Compound, System, Theory, Remark, Result
hydroxylated α-Al2O3(0001) with 15.3 bridging OH/nm², "reaction O-H* + Si(OEt)4 → O-Si(OEt)3* + EtOH (first ligand exchange), 1.37 nm² surface cell", transition-state theory on HSE06-D3(BJ)//r2SCAN+rVV10, r2SCAN+rVV10 missed its lab check on barriers; a lower path may exist, common logarithm of the rate constant in s⁻¹ for the adsorbed reactant to cross the barrier at 100 °C 0.4; common logarithm of the rate constant in s⁻¹ for the adsorbed reactant to cross the barrier at 200 °C 3.0; common logarithm of the rate constant in s⁻¹ for the adsorbed reactant to cross the barrier at 300 °C 4.7; common logarithm of the rate constant in s⁻¹ for the adsorbed reactant to cross the barrier at 400 °C 5.9
amorphous Si3N4 surface terminated with 4.3 NH2 and 4.3 NH per nm², "etch step (*N)Si(OH)3 + H2O(g) + H2O(g) → *NH + H2O(g) + Si(OH)4(g) (H2O breaking the last Si-N back bond, with a second H2O as the proton's relay; once the site has reacted with 2 H2O), reacting Si initially has nearest neighbors O at 1.62, 1.64 and 1.64 Å and N at 1.75 Å and loses its bond to the one at 1.75 Å, 1.16 nm² cell", transition-state theory on RPBE//r2SCAN+rVV10, "r2SCAN+rVV10 missed its lab check on barriers; a higher saddle may lie on the way; a lower path may exist; its edge-sharing tetrahedra may be unusually reactive; one patch of a glass that a learned potential made; one site of one small amorphous model; the surface is metastable, as it has a lower form", log10 of the rate constant in s⁻¹ for passage from the adsorbed state through the TS at 25 °C -32.8; log10 of the rate constant in s⁻¹ for passage from the adsorbed state through the TS at 250 °C -14.1; log10 of the rate constant in s⁻¹ for passage from the adsorbed state through the TS at 600 °C -4.2
"hydroxylated (101) surface of α-cristobalite SiO2, 4.9 OH nm⁻², all single silanols", "reaction O-VOCl2* + H2O → O-VCl2(OH)2* (addition across a double bond; following O-H* + VOCl3 → O-VOCl2* + HCl; the grafted V is bonded to one O of the surface), 1.63 nm² surface cell", transition-state theory on RPBE//r2SCAN+rVV10, not checked against measurements, common logarithm of the rate constant in s⁻¹ for the adsorbed reactant to cross the barrier at 300 °C -0.2; common logarithm of the rate constant in s⁻¹ for the adsorbed reactant to cross the barrier at 400 °C 1.4
"hydroxylated HfO2 (monoclinic) (-111), 2.3 terminal + 2.3 bridging OH/nm^2", "reaction O-H* + WF6 → O-WF5* + HF (first ligand exchange), 1.31 nm² surface cell", transition-state theory on ωB97M-V//r2SCAN+rVV10, r2SCAN+rVV10 missed its lab check on barriers; other bonds change too, common logarithm of the rate constant in s⁻¹ for the adsorbed reactant to cross the barrier at 100 °C -1.3; common logarithm of the rate constant in s⁻¹ for the adsorbed reactant to cross the barrier at 200 °C 1.8; common logarithm of the rate constant in s⁻¹ for the adsorbed reactant to cross the barrier at 300 °C 3.9; common logarithm of the rate constant in s⁻¹ for the adsorbed reactant to cross the barrier at 400 °C 5.3
unpassivated Ge(100) p(2×2) surface with buckled dimers, "reaction WF5* → WF4* + F* (further dissociation; following WF6 → WF5* + F*; the grafted W is bonded to one Ge of the surface), 1.28 nm² surface cell", transition-state theory on HSE06-D3(BJ)//r2SCAN+rVV10, not checked against measurements, lg(k/s⁻¹) at 100 °C 1.7; lg(k/s⁻¹) at 200 °C 4.0; lg(k/s⁻¹) at 300 °C 5.5; lg(k/s⁻¹) at 400 °C 6.5
Si(001) 2x1 (rest of the surface covered with Cl), "reaction B(CH3)3(g) → B(CH3)2* + CH3* (dissociative adsorption) at the two atoms of one dimer (bare Si and bare Si), 2.36 nm² supercell", transition-state theory on rev-vdW-DF2//r2SCAN+rVV10, r2SCAN+rVV10 missed its lab check on barriers, lg(k/s⁻¹) for passage over the barrier from the adsorbed state at 800 °C 10.3; lg(k/s⁻¹) for passage over the barrier from the adsorbed state at 1000 °C 10.3
"hydroxylated wz-ZnO ((10-10)) with surface densities of 3.0 terminal OH, 3.0 bridging OH and 3.0 H2O per nm²", "reaction O-H* + AlCl3 → O-AlCl2* + HCl (first ligand exchange), 1.34 nm² surface cell", transition-state theory on RPBE//r2SCAN+rVV10, r2SCAN+rVV10 missed its lab check on barriers; other bonds change too, log10 of the rate coefficient in s⁻¹ for the barrier crossing out of an intermediate at 100 °C 6.4; log10 of the rate coefficient in s⁻¹ for the barrier crossing out of an intermediate at 200 °C 7.9; log10 of the rate coefficient in s⁻¹ for the barrier crossing out of an intermediate at 300 °C 8.9; log10 of the rate coefficient in s⁻¹ for the barrier crossing out of an intermediate at 400 °C 9.6
otherwise clean (110)-oriented GaSb surface, "reaction Cl* + H* → HCl(g) (recombinative desorption) at two top atoms that face each other across a trough (Ga-Cl and Sb-H), 1.58 nm² surface cell", transition-state theory on HSE06-D3(BJ)//r2SCAN+rVV10, r2SCAN+rVV10 missed its lab check on barriers; the products lie above the transition state, lg(k/s⁻¹) at 400 °C 9.0; lg(k/s⁻¹) at 550 °C 9.7; lg(k/s⁻¹) at 700 °C 10.1